r²SCAN run on BiYO2Se in Cmcm, #63, (100)-plane biaxial strain: +1.2% finished: me* = 0.60 m_e
PET-OMat-S+D3(BJ) (machine-learned potential) run on ordered Ta0.25Nb0.75As0.5P0.5 in Cm, #8 finished: formation energy from the elements = -0.86 eV/atom